Calculated properties

Calculations on Ba6MgAg (I4/mmm) with PET-OMat-S (machine-learned potential) yield a formation energy per atom of -0.06 eV per atom. Calculations on AgCuAu3Sn3 (P3m1) with PBEsol yield a formation energy per atom of -0.09 eV per atom. With rVV10, we obtain for C10H6S2 (P-1) a formation energy per atom of -0.04 eV per atom. Calculations on Y4TiSb5 (I4/m) with MACE-MPA-0 (machine-learned potential) yield a formation energy per atom of -0.95 eV per atom. With PBEsol, we obtain for LiAg2TaSe4 (I-4) a formation energy per atom of -0.49 eV per atom. With r²SCAN+rVV10, we obtain for MnPtO4 (C2/m) a formation energy per atom of -1.27 eV per atom. With r2SCAN, we obtain for WAs (Cmcm) a formation energy per atom of 0.18 eV per atom. With SevenNet-l3i5 (machine-learned potential), we obtain for ordered Hf1.5Zr1.5Ru2Ir (P4/mmm) a formation energy per atom of -0.77 eV per atom.